Calculated properties

stishovite (SiO2) was studied in a fit to the RPA's screening (on r2SCAN's bands), where its inverse range of the screening equals 1.60 Å⁻¹.
Y8Si6H7Br8F21 (P1) was studied in r²SCAN, where its formation energy equals -2.7 eV per atom.
Within HSE, K2AlOHF5 (P2) is found to have a calculated least direct gap of 7.27 eV.
Within r²SCAN, trigonal nickel gallium germanide (Ni3Ga5Ge) (P3m1) (spin-orbit: if heavy) is found to have a logarithmic mean energy of the phonons that couple in r2SCAN, with any correction for spin-orbit coupling of 15.4 meV, a London penetration depth without defects in r2SCAN, with any correction for spin-orbit coupling of 32 nm, a coherence length without defects in r2SCAN, with any correction for spin-orbit coupling of 2628 nm and a product of λ and the phonons' mean square energy in r2SCAN, with any correction for spin-orbit coupling of 138 meV².